Calculated properties

Formula & System & Method & Remark & XPS chemical shift of Ga 2p3/2 from the substrate component [eV] & Ga 2p3/2 core-level shift excluding final-state screening, relative to the same line of the substrate [eV] & Final-state component of the Ga 2p3/2 CLS (referenced to the substrate line) [eV] \\
\hline
a-InGaZnO4 with OH coverage of 6.9 nm⁻² & surface Ga atom (bonded to 3 O, and to F of the adsorbate; 1.2 Å below the adsorbate-free surface's top heavy atom) beside reacted HF (split into F (on Ga) and H (on O)), θ = 0.86 nm⁻² & r²SCAN ΔSCF on r²SCAN+rVV10 geometries & its lab check passed, but had no case like this; one small patch, and a learned potential made the glass; the surface is metastable, as it has a lower form; other products may be lower & 0.64 & -0.02 & 0.66 \\